trigonal LaLi3As2 (space group P-3m1) was studied in r2SCAN, where its 1D u_rms(Li) at 298 K equals 0.140 Å, its 1D u_rms(La) at 298 K equals 0.082 Å and its 1D u_rms(As) at 298 K equals 0.088 Å.
Within r2SCAN, orthorhombic SnZrO4 (space group Cmmm) is found to have a 1D u_rms(Zr) at 298 K of 0.061 Å, a 1D u_rms(Sn) at 298 K of 0.056 Å and a 1D u_rms(O) at 298 K of 0.075 Å.